First-principles data

- CrIr5 (Amm2), neutral Ir vacancy defect (Vac_Ir) (site 2 of 5), 36-atom supercell: rSCAN electronic density of states near the Fermi level (within about 0.4 eV) 0.915 states/eV per atom
- Co3NiCu3 (Fmm2): GGA-PBEsol electronic density of states near the Fermi level (within about 0.4 eV) 0.923 states/eV per atom, spin polarization near the Fermi level -56.29 %, largest local magnetic moment (spin contribution) 1.625 Bohr magnetons